First-principles data

Crystal  System  Functional  Quadrupole coupling constant C<sub>Q</sub>(²⁷Al) [MHz]  Integrated spin magnetization in the atom's Voronoi volume [electrons]
alpha-alumina  germanium substituting for aluminum paired with an oxygen-site vacancy, charge 0, spin 1/2, about C1 symmetry, nucleus: Al with 5 O at 1.82 to 1.98 Å, 3.18 Å from the atom with the most spin  r2SCAN on HSE06 geometries  3.62  0.111
AlN (aluminum nitride)  nitrogen antisite on the aluminum site, charge -1, spin 1/2, about Cs symmetry, nucleus: Al with 4 N at 1.86 to 1.90 Å, 5.4 Å from the atom with the most spin, mean of 2 alike  r2SCAN on HSE06 geometries  2.12  0.001